Simulation summary

| compound | symmetry | system | theory | result |
|---|---|---|---|---|
| SrLuAl4Ge4 | P2/m, no. 10 | - | PBE | shortest Al–X distance (X in the first shell) 2.541 Å; distance from Al to its farthest first-shell neighbor 2.637 Å |
| Sc2InN3 | C2/m, no. 12 | C2/m-ordered, unlike-pair fraction 50% | PBE | energy relative to the C2/m ordering with 44% unlike pairs 5.098 meV per atom |
| Al2NP | R3m, no. 160 | under uniaxial strain of -0.5% in the [11-20] direction | PBE+D3(BJ) | volume per atom 14.8 Å^3/atom |
| Ba2ZrSnO6 | P4/mmm, no. 123 | - | PBEsol | K_0 158 GPa |
| TaSiC2 | P3m1, no. 156 | under uniaxial strain of -1.5% in the [11-20] direction | LDA | volume per atom 11.9 Å^3/atom |
| PbGeP2 | R3m, no. 160 | - | PBE+D3(BJ) | elastic constant C11 81.06 GPa; elastic constant C12 20.53 GPa; elastic constant C13 6.17 GPa; elastic constant C33 38.78 GPa; elastic constant C44 -9.80 GPa |
| VMoN2 | P-6m2, no. 187 | - | PET-OMAD-S (machine-learned potential) | lowest zone-center optical phonon frequency (negative if imaginary) 234.4 1/cm |
| GeInGaSe4 | I-4m2, no. 119 | - | PET-OMat-S (machine-learned potential) | lowest zone-center optical phonon frequency (negative if imaginary) -108.8 1/cm |
| Ba2Sr3Cr5O15 | P4mm, no. 99 | - | r2SCAN | maximum atom-resolved spin moment 2.220 μB |
| Fe2CoPt | Cmcm, no. 63 | shear strain of +1.5% between the [010] and [100] directions | LDA | magnetization M 1.83 Bohr magnetons per atom |
| Ca2Hg3Si | R-3m | - | PBE | volume per atom 24.4 Å^3/atom |
| InAlO3 | R3c, no. 161 | - | PBE | lowest zone-center optical phonon frequency (negative if imaginary) 140.5 1/cm; ⟨ε_∞⟩ 4.227; orientationally averaged refractive index in the long-wavelength limit 2.056; extraordinary minus ordinary refractive index -0.066 |